DFT results

Crystal & Case & Method & Remark & Separation of the closest atomic planes of layers 1 and 2 (numbered bottom to top) [Å] & Separation of the closest atomic planes of layers 2 and 3 (numbered bottom to top) [Å] & Separation of the closest atomic planes of layers 3 and 4 (numbered bottom to top) [Å] & Separation of the closest atomic planes of layers 4 and 5 (numbered bottom to top) [Å] \\
\hline
a 5-layer stack of InSe in AbbA BccB CaaC BccB CaaC stacking & sites lettered from the bottom, anions in capitals & optB86b-vdW & not checked against measurements; sensitive to the choice of valence shells & 3.011 & 3.008 & 3.008 & 3.011 \\
5-layer MoSe₂ film with layer sequence AbA BcB AbA BcB CaC (anion sites in capitals, lettered from the bottom) & sites lettered from the bottom, anions in capitals & r²SCAN+rVV10 & - & 3.251 & 3.245 & 3.245 & 3.250 \\